First-principles data

diamond-cubic germanium [Fd-3m], Ga-O pair (Ga_Ge–O_i), using measured cell parameters, net charge -1 by DFT-r2SCAN -> Bader charge of Ge (one atom 1.0 Å from the defect's centre) 0.46 e, Bader charge of Ge (one atom 2.8 Å from the defect's centre) 0.57 e, Bader charge of Ge (mean over 2 atoms 3.1 Å from the defect's centre) -0.01 e, Bader charge of Ge (mean over 2 atoms 3.3 Å from the defect's centre) -0.08 e, Bader charge of Ge (mean over 2 atoms 3.7 Å from the defect's centre) -0.03 e, Bader charge of Ge (one atom 3.8 Å from the defect's centre) -0.09 e